Simulation summary

* La₂RhTe [#11]: r2SCAN+rVV10 imaginary part of the interband dielectric function at 0.5 eV 14, imaginary part of the interband dielectric function at 0.75 eV 12, imaginary part of the interband dielectric function at 1 eV 6.3, imaginary part of the interband dielectric function at 1.25 eV 7.1, imaginary part of the interband dielectric function at 1.5 eV 8.8, imaginary part of the interband dielectric function at 2 eV 11
* Ge₂NTi₂Y₂ [#139]: r²SCAN imaginary part of the interband dielectric function at 0.5 eV 28, imaginary part of the interband dielectric function at 0.75 eV 16, imaginary part of the interband dielectric function at 1 eV 21, imaginary part of the interband dielectric function at 1.25 eV 21, imaginary part of the interband dielectric function at 1.5 eV 18, imaginary part of the interband dielectric function at 2 eV 17
* iron disilicide [#225]: r²SCAN imaginary part of the interband dielectric function at 3 eV 5.6, imaginary part of the interband dielectric function at 5 eV 8.8
* CNSi₂V₄ [#164]: r²SCAN imaginary part of the interband dielectric function at 3 eV 14, imaginary part of the interband dielectric function at 5 eV 13
* CLa₄SSe₂ [#10]: r2SCAN+rVV10 imaginary part of the interband dielectric function at 3 eV 3.2, imaginary part of the interband dielectric function at 5 eV 6.8
* HfMg₄Sc₅ [#123]: r²SCAN imaginary part of the interband dielectric function at 0.5 eV 56, imaginary part of the interband dielectric function at 0.75 eV 43, imaginary part of the interband dielectric function at 1 eV 36, imaginary part of the interband dielectric function at 1.25 eV 25, imaginary part of the interband dielectric function at 1.5 eV 19, imaginary part of the interband dielectric function at 2 eV 15
* Ta3NiB7 [Cmcm]: r²SCAN imaginary part of the interband dielectric function at 3 eV 14, imaginary part of the interband dielectric function at 5 eV 9.9
* Cu3Ag [P21/m]: r²SCAN imaginary part of the interband dielectric function at 0.5 eV 40, imaginary part of the interband dielectric function at 0.75 eV 8.5, imaginary part of the interband dielectric function at 1 eV 3.2, imaginary part of the interband dielectric function at 1.25 eV 1.6, imaginary part of the interband dielectric function at 1.5 eV 0.89, imaginary part of the interband dielectric function at 2 eV 5.7
* B₆NbTa₂Ti₂ [#65]: r²SCAN imaginary part of the interband dielectric function at 0.5 eV 54, imaginary part of the interband dielectric function at 0.75 eV 45, imaginary part of the interband dielectric function at 1 eV 36, imaginary part of the interband dielectric function at 1.25 eV 30, imaginary part of the interband dielectric function at 1.5 eV 27, imaginary part of the interband dielectric function at 2 eV 19
* AlCuMgPt [#216]: r²SCAN imaginary part of the interband dielectric function at 0.5 eV 40, imaginary part of the interband dielectric function at 0.75 eV 33, imaginary part of the interband dielectric function at 1 eV 18, imaginary part of the interband dielectric function at 1.25 eV 7.0, imaginary part of the interband dielectric function at 1.5 eV 4.1, imaginary part of the interband dielectric function at 2 eV 4.2
* CSc₃Si [#127]: r²SCAN imaginary part of the interband dielectric function at 0.5 eV 1.0, imaginary part of the interband dielectric function at 0.75 eV 4.1, imaginary part of the interband dielectric function at 1 eV 9.6, imaginary part of the interband dielectric function at 1.25 eV 17, imaginary part of the interband dielectric function at 1.5 eV 20, imaginary part of the interband dielectric function at 2 eV 16
* copper indium disulfide [#156]: r²SCAN imaginary part of the interband dielectric function at 3 eV 5.5, imaginary part of the interband dielectric function at 5 eV 7.5
* Mg₂PdPt [#139]: r²SCAN imaginary part of the interband dielectric function at 0.5 eV 41, imaginary part of the interband dielectric function at 0.75 eV 37, imaginary part of the interband dielectric function at 1 eV 30, imaginary part of the interband dielectric function at 1.25 eV 22, imaginary part of the interband dielectric function at 1.5 eV 16, imaginary part of the interband dielectric function at 2 eV 12
* CoHf₂Ir [#225]: r²SCAN imaginary part of the interband dielectric function at 0.5 eV 36, imaginary part of the interband dielectric function at 0.75 eV 37, imaginary part of the interband dielectric function at 1 eV 23, imaginary part of the interband dielectric function at 1.25 eV 16, imaginary part of the interband dielectric function at 1.5 eV 19, imaginary part of the interband dielectric function at 2 eV 27
* AuSc₂Se [#166]: r²SCAN imaginary part of the interband dielectric function at 0.5 eV 27, imaginary part of the interband dielectric function at 0.75 eV 24, imaginary part of the interband dielectric function at 1 eV 26, imaginary part of the interband dielectric function at 1.25 eV 19, imaginary part of the interband dielectric function at 1.5 eV 14, imaginary part of the interband dielectric function at 2 eV 16
* CNbPTi [#164]: r²SCAN imaginary part of the interband dielectric function at 0.5 eV 67, imaginary part of the interband dielectric function at 0.75 eV 50, imaginary part of the interband dielectric function at 1 eV 40, imaginary part of the interband dielectric function at 1.25 eV 32, imaginary part of the interband dielectric function at 1.5 eV 28, imaginary part of the interband dielectric function at 2 eV 20
* In₄IrY [#63]: r²SCAN imaginary part of the interband dielectric function at 3 eV 16, imaginary part of the interband dielectric function at 5 eV 7.5
* Pd₃Sc₅ [#193]: r²SCAN imaginary part of the interband dielectric function at 0.5 eV 91, imaginary part of the interband dielectric function at 0.75 eV 55, imaginary part of the interband dielectric function at 1 eV 38, imaginary part of the interband dielectric function at 1.25 eV 29, imaginary part of the interband dielectric function at 1.5 eV 26, imaginary part of the interband dielectric function at 2 eV 15
* La₂Pt₃Si₄Tc [#115]: r²SCAN imaginary part of the interband dielectric function at 3 eV 11, imaginary part of the interband dielectric function at 5 eV 9.8
* LaNiPRhSb [#129]: r²SCAN imaginary part of the interband dielectric function at 0.5 eV 39, imaginary part of the interband dielectric function at 0.75 eV 35, imaginary part of the interband dielectric function at 1 eV 43, imaginary part of the interband dielectric function at 1.25 eV 26, imaginary part of the interband dielectric function at 1.5 eV 20, imaginary part of the interband dielectric function at 2 eV 19
* RuIr3 [Pm-3m]: r²SCAN imaginary part of the interband dielectric function at 0.5 eV 46, imaginary part of the interband dielectric function at 0.75 eV 51, imaginary part of the interband dielectric function at 1 eV 49, imaginary part of the interband dielectric function at 1.25 eV 41, imaginary part of the interband dielectric function at 1.5 eV 40, imaginary part of the interband dielectric function at 2 eV 40
* Ag₆Au₅Zn [#71]: r²SCAN imaginary part of the interband dielectric function at 3 eV 5.0, imaginary part of the interband dielectric function at 5 eV 4.3
* B₄Ir₄Mg [#86]: r²SCAN imaginary part of the interband dielectric function at 3 eV 15, imaginary part of the interband dielectric function at 5 eV 9.7
* Mn₄NbSc [#160]: r²SCAN imaginary part of the interband dielectric function at 3 eV 16, imaginary part of the interband dielectric function at 5 eV 9.0
* Y4RhZn2Al [R-3m]: r²SCAN imaginary part of the interband dielectric function at 0.5 eV 68, imaginary part of the interband dielectric function at 0.75 eV 43, imaginary part of the interband dielectric function at 1 eV 27, imaginary part of the interband dielectric function at 1.25 eV 18, imaginary part of the interband dielectric function at 1.5 eV 18, imaginary part of the interband dielectric function at 2 eV 15
* La2PdPtSn4 [Amm2]: r²SCAN imaginary part of the interband dielectric function at 0.5 eV 40, imaginary part of the interband dielectric function at 0.75 eV 31, imaginary part of the interband dielectric function at 1 eV 25, imaginary part of the interband dielectric function at 1.25 eV 20, imaginary part of the interband dielectric function at 1.5 eV 20, imaginary part of the interband dielectric function at 2 eV 17
* CSc₅Se₄ [#139]: r²SCAN imaginary part of the interband dielectric function at 0.5 eV 31, imaginary part of the interband dielectric function at 0.75 eV 12, imaginary part of the interband dielectric function at 1 eV 4.0, imaginary part of the interband dielectric function at 1.25 eV 1.9, imaginary part of the interband dielectric function at 1.5 eV 2.3, imaginary part of the interband dielectric function at 2 eV 4.5
* Au₂CaIn₄ [#65]: r²SCAN imaginary part of the interband dielectric function at 0.5 eV 50, imaginary part of the interband dielectric function at 0.75 eV 52, imaginary part of the interband dielectric function at 1 eV 58, imaginary part of the interband dielectric function at 1.25 eV 52, imaginary part of the interband dielectric function at 1.5 eV 48, imaginary part of the interband dielectric function at 2 eV 23
* Ca₃CuPd₈ [#160]: r²SCAN imaginary part of the interband dielectric function at 0.5 eV 69, imaginary part of the interband dielectric function at 0.75 eV 50, imaginary part of the interband dielectric function at 1 eV 41, imaginary part of the interband dielectric function at 1.25 eV 34, imaginary part of the interband dielectric function at 1.5 eV 24, imaginary part of the interband dielectric function at 2 eV 15
* PdAu4Zn3 [I4/mmm]: r²SCAN imaginary part of the interband dielectric function at 3 eV 9.5, imaginary part of the interband dielectric function at 5 eV 5.2
* Au₂TaV₂ [#139]: r²SCAN imaginary part of the interband dielectric function at 0.5 eV 52, imaginary part of the interband dielectric function at 0.75 eV 39, imaginary part of the interband dielectric function at 1 eV 35, imaginary part of the interband dielectric function at 1.25 eV 32, imaginary part of the interband dielectric function at 1.5 eV 29, imaginary part of the interband dielectric function at 2 eV 28
* Ag₅Al₄Zn₂ [#12]: r²SCAN imaginary part of the interband dielectric function at 0.5 eV 89, imaginary part of the interband dielectric function at 0.75 eV 56, imaginary part of the interband dielectric function at 1 eV 49, imaginary part of the interband dielectric function at 1.25 eV 33, imaginary part of the interband dielectric function at 1.5 eV 27, imaginary part of the interband dielectric function at 2 eV 28